Calculated properties

Compound, System, Method, Shortest bond from adsorbate N to surface W [Å]
imidazole adsorbed on bare W(110), "coverage 0.88 per nm², intact", vdW-DF2, 2.18